{"compound": "reaction Ru(tmm)(CO)3* → Ru(CH2C(CH)CH2)(CO)3* + H* on Al-terminated RuAl(100)", "system": "tmm: trimethylenemethane", "method": "rev-vdW-DF2", "remark": "this method missed its lab check", "activation barrier from the adsorbed reactant [eV]": 1.29, "energy of the transition state relative to the gas-phase reactant [eV]": -0.24}
{"compound": "β-Si3N4(0001) with 6.0 F and 6.0 NH per nm²", "system": "recoil ejection of SiF from the surface, kick 25° from the outward normal at a random open azimuth to the group SiF as a whole, which has 3 Si-N bonds to the surface and whose Si lies 1.28 Å below the highest atom, 1.50 nm² cell at 0 K, one trajectory after a recoil of 21.89 eV", "method": "r2SCAN molecular dynamics", "rise of the SiF (at 6.69 fs) [Å]": 0.56, "rise of the SiF (at 12.6 fs) [Å]": 1.00, "rise of the SiF (at 21.06 fs) [Å]": 1.54, "rise of the SiF (at 30.51 fs) [Å]": 2.05, "rise of the SiF (at 41.41 fs) [Å]": 2.54, "rise of the SiF (at 54.11 fs) [Å]": 3.02}
{"compound": "polar orthorhombic (Pca21) ZrO₂ with Ba on 3.12% of the cation sites and compensating vacancies on 1.56% of the O sites", "system": "(111) film at -2% biaxial strain, one quasi-random Zr31BaO63 cell, lowest unconstrained path found for polarization reversal in 32 formula units", "method": "HSE06 on r2SCAN+rVV10 geometries", "calculated band gap (at the transition state) [eV]": 5.28}
{"compound": "polar orthorhombic (Pca21) HfO₂ with Ba on 3.12% of the cation sites and compensating vacancies on 1.56% of the O sites", "system": "(001) film at -1% biaxial strain, one quasi-random Hf31BaO63 cell, uniform polarization reversal through the tetragonal structure", "method": "r2SCAN+rVV10", "volume per cation site (at the transition state) [Å³]": 33.02, "calculated band gap (at the transition state) [eV]": 4.52}